Calculated properties

According to transition-state theory on optB88-vdW//r²SCAN+rVV10, RuO4 adsorbed on monoclinic ZrO2(-111), hydroxylated (4.5 bridging OH per nm²) (1.33 nm² cell, gas at 10 Pa) (remark: not checked against measurements; includes a rearrangement of the surface) has a log10 θ_eq of the intact molecule at 250 °C, neglecting reactions of -2.2.
According to optB88-vdW//rev-vdW-DF2, the reaction MoCp(CO)2(NO)* → Mo(cyclo[CCHCHCHCH])(CO)2(NO)* + H* on Mo(321) (remark: the same calculation in rev-vdW-DF2 missed its lab check; it probably has a faster way to split) has a forward activation barrier from the adsorbed reactant of 1.32 eV and a transition-state energy relative to the gas-phase reactant of -4.75 eV.
At the r²SCAN+rVV10 level, tricarbonyl(trimethylenemethane)ruthenium adsorbed on a full inhibitor layer of (dimethylamino)trimethylsilane (bound by SiMe3(NMe2) + H* → SiC3H9* + C2H7N; 3.9 per nm²), less one molecule per cell, on a-Ta2O5 slab with 4.7 surface OH per nm² (1.27 nm² cell) (remark: not checked against measurements; one patch of a glass that a learned potential made; the slab has a lower form) shows an adsorption energy of the intact molecule, negative when bound of -0.48 eV.
According to rev-vdW-DF2, CH3C(O)NC adsorbed on Ru(0001) has a net adsorbate charge (Bader partitioning of the electron density) of -0.81 e, a ΔΦ upon adsorption (1 adsorbate per 1.02 nm²) of -0.43 eV and an ω_max of the adsorbate (harmonic) of 3071 cm⁻¹.
At the RPBE//rev-vdW-DF2 level, the reaction Ni(acac)2(g) + AlI3(g) + 5/2 H2(g) → NiAl(s) + 2 CH3CCC(CH3)O(g) + 2 H2O(g) + 3 HI(g) (acac: acetylacetonate) (remark: this method missed its lab check, putting depositions too far uphill) shows a ΔE_elec of reaction of 4.32 eV, a Δ_rG at 200 °C, p_i = 1 bar for every gas of 1.74 eV, a Δ_rG at 300 °C, p_i = 1 bar for every gas of 1.22 eV and a Δ_rG at 400 °C, p_i = 1 bar for every gas of 0.71 eV.
At the RPBE + Boltzmann transport level, delta-Ni2Al3 [P-3m1, No. 164] (remark: the same calculation in r2SCAN missed its lab check) shows an electron-phonon resistivity at 673 K along [100] of 12.8 μΩ·cm, an electron-phonon resistivity at 673 K along [001] of 18.1 μΩ·cm and a direction-averaged phonon-limited resistivity at 673 K of 14.2 μΩ·cm.
At the RPBE level, AlN [P63mc, No. 186] (wurtzite structure, under a constant hydrostatic tension of 2 GPa, in shear on (0001) along [1-100], other stresses relaxed, stress and strain counted from the hydrostatic state) shows a Cauchy shear stress τ under 1.4% shear deformation of 1.53 GPa, a Cauchy shear stress τ under 3.5% shear deformation of 3.81 GPa, a Cauchy shear stress τ under 7% shear deformation of 7.43 GPa, a Cauchy shear stress τ under 10.5% shear deformation of 10.7 GPa, a Cauchy shear stress τ under 14% shear deformation of 13.5 GPa and a Cauchy shear stress τ under 17.5% shear deformation of 15.9 GPa.
According to RPBE on r²SCAN geometries, Al on Nb's site in NbN [P-6m2] (remark: not checked against measurements) has a solution energy of Al relative to bulk Al and bulk Nb of 2.40 eV.
At the HSE06 ΔSCF on r²SCAN+rVV10 geometries level, a surface Zn atom (bonded to 3 O, and to Cl of the adsorbate; 1.7 Å below the adsorbate-free surface's top heavy atom) beside intact adsorbed Si2Cl6 on clean amorphous InGaZnO4 (coverage 0.86 per nm²) (remark: its lab check passed, but had no case like this; one small patch, and a learned potential made the glass; at best metastable, as a reacted form is lower) shows a ΔBE(Zn 2p3/2) vs. the substrate peak of 0.48 eV.
According to r²SCAN on r²SCAN+rVV10 geometries, the adsorbed product of the step O-H* + O-AlMe(OiPr)* → (O)2Al(OiPr)* + CH4 (earlier: AlMe2(OiPr) monomer binds at O-H and loses Me as CH4) on hydroxylated α-Al2O3(0001) surface with 15.3 bridging OH groups per nm² (coverage 0.73 per nm²) (remark: the product may have lower forms) has an adsorbate-induced vacuum level shift relative to the adsorbate-free surface of 0.40 eV.
At the B2GP-PLYP-D3(BJ)//ωB97X-D3(BJ) level, the gas-phase dissociative electron attachment e⁻ + ZnF(OH) → ZnF⁻ + OH (remark: not checked against measurements) shows a thermodynamic threshold (T = 0 K) of 2.20 eV.
At the scalar-relativistic Hartree-Fock level, an isolated Mn⁰–Ga⁰ atom pair (lowest electronic state found, head-on collision, by centre-of-mass energy) (remark: not checked against measurements) shows a closest-approach distance at 3 eV of 1.943 angstrom, a closest-approach distance at 10 eV of 1.592 angstrom, a closest-approach distance at 30 eV of 1.295 angstrom, a closest-approach distance at 100 eV of 1.007 angstrom, a closest-approach distance at 300 eV of 0.758 angstrom and a closest-approach distance at 1000 eV of 0.533 angstrom.